DFT-LDA run on β-titanium(III) bromide in P6_3/mcm, no. 193, under biaxial strain of +1.2% in the (0001) plane finished: net magnetic moment μ = 0.04 μB/atom